When monoclinic SrAlSiN3 (P21) is calculated with r²SCAN, the formation energy is -1.47 eV atom⁻¹. When orthorhombic Sr2PtO3 (Immm) is calculated with r²SCAN, the formation energy is -2.26 eV atom⁻¹. When tetragonal V3Se2 (I4/mmm) is calculated with r2SCAN+rVV10, the formation energy is -0.64 eV atom⁻¹. We ran r2SCAN+U on Na3FeO3 (P21/c) and found that its formation energy is -1.70 eV atom⁻¹. We ran r²SCAN on Chevrel-phase SrMo6Se8 and found that its formation energy is -0.85 eV atom⁻¹. When triclinic Ni5(SeO3)4Br2 (P-1) is calculated with r2SCAN+U, the formation energy is -1.04 eV atom⁻¹. We ran r²SCAN on tetragonal MgBeTe2 (I-42d) and found that its formation energy is -0.72 eV atom⁻¹. We ran r²SCAN on hexagonal LaHg3 (P63/mmc) and found that its formation energy is -0.51 eV atom⁻¹.